Calculated properties

Compound & Space group & Functional & Remark & Bulk modulus B0 [GPa] \\
\hline
MgYAu2 & Fm-3m & PET-OMAD-S (machine-learned potential) & - & 91 \\
FeCo2Pd & P4mm & PBEsol & - & 217 \\
MgHgSi2As4 & I-4 & PET-OMat-S (machine-learned potential) & - & 58 \\
Au3InSnBi & R3 & PBEsol & - & 87 \\
Sn4O & Pm-3m & HSE06 & - & 64 \\
CaGa3Al4 & P4/mmm & PET-OMat-S (machine-learned potential) & - & 59 \\
YIn2ScO6 & P1 & r2SCAN & - & 163 \\
LaGaTeSe & Pmc21 & HISS & - & 60 \\
CaRu2S2O4 & C2 & MACE-MPA-0 (machine-learned potential) & doubtful: it relaxed to a cell whose proportions differ from the given one's by over 8% & 66 \\
LuInV2O8 & I-4m2 & PET-MAD-S 1.6 (machine-learned potential) & doubtful: the cell is unstable against strain in DFT & 152 \\
ordered BeS0.5Se0.5 & I-42d & PET-OMAD-S (machine-learned potential) & - & 84 \\
AuPSe4 & P-1 & HSE06+D3(BJ) & - & 20 \\
CdTa2O6 & C2/m & SevenNet-l3i5 (machine-learned potential) & - & 103 \\
Zr4PdAg & Cmmm & MACE-MPA-0 (machine-learned potential) & - & 117 \\
NbIO4F2 & P1 & HSE06+D3(BJ) & - & 24 \\
ReIr5 & Cmmm & PBEsol & - & 387 \\
Ca2PtPd & P4/mmm & PET-OMat-S (machine-learned potential) & - & 63 \\
Mg2CdZn2S5 & R3m & PET-OMat-S (machine-learned potential) & - & 59 \\
YZrIn & I4mm & PBEsol & - & 75 \\
Fr2LuAgBr6 & Fm-3m & PET-MAD-S 1.6 (machine-learned potential) & - & 24 \\
ordered ZnSe0.25Te0.75 & Amm2 & Stillinger-Weber (force field) & - & 66 \\
Pt2PdGa & P4/mmm & HSE06 & - & 205 \\
HfTaAl2 & Cmmm & SevenNet-0 (machine-learned potential) & doubtful: it relaxed to a cell whose proportions differ from the given one's by over 8% & 133 \\
ScWN3 & P21/m & PET-OMAD-S (machine-learned potential) & - & 94 \\